According to r²SCAN, Au3Co2Zr3 in P-62m has a magnitude of the spin contribution to the cobalt magnetic moment in the presence of SOC of 0.88 μ_B.
At the r²SCAN+rVV10 level, K2Cu2UTe4 in C2/m shows a magnitude of the spin contribution to the uranium magnetic moment in the presence of SOC of 2.07 μ_B.